Formula  Space group  Theory  Result
Fe2O4Yb  R-3m  r2SCAN+D4  spin moment of Yb 0.74 μB; spin moment of Fe 3.55 μB; spin moment of O 0.14 μB
orthorhombic FeO3Yb  -  r2SCAN  spin moment of Yb 0.90 μB; spin moment of Fe 3.76 μB